Simulation summary

According to DFT (LDA), Na3NbSe4 (#217) (remark: without LO-TO splitting) has a highest optical phonon frequency at Γ of 302 cm⁻¹.

According to DFT (PBE), C2Ge2HfSi3 (#156) (remark: doubtful: it includes the strain energy of another functional's geometry) has an E_form of 0.06 eV/atom.

According to PET-MAD-S 1.6 (machine-learned potential), Y3ScIn4B4N12 (P3m1) (remark: without LO-TO splitting) has a highest optical phonon frequency at Γ of 1057 cm⁻¹.

At the DFT (r2SCAN) level, TaNbW2C2N2 (Pmm2) (+4.5% biaxial strain in the (001) plane) shows a DOS within ~0.2 eV of EF of 0.071 states/eV per atom, a strain energy of 104.0 meV atom⁻¹ and a half-trace of the in-plane stress tensor (compression negative) of 32.28 GPa.